HSE06 hybrid DFT gives AuAgCs₃I (space group I4/mmm, #139) (remark: doubtful: it includes the strain energy of another functional's geometry) an energy of mixing ΔE_mix (reference states: Cs₃Au₂I and Cs₃Ag₂I, both in space group P4/mmm) of 3.495 meV per atom.
HSE06 hybrid DFT predicts that AuAg₃Cs₆I₂ (space group I4mm, #107) (remark: doubtful: it includes the strain energy of another functional's geometry) has an energy of mixing ΔE_mix (reference states: Cs₃Au₂I and Cs₃Ag₂I, both in space group P4/mmm) of 1.825 meV per atom.